Calculated properties

At the DFT-r2SCAN level, Se3 Y2 (#12) (-1.5% (001) biaxial strain) shows a min. optical phonon freq. at Γ (imag. as negative) of 78.68 cm⁻¹.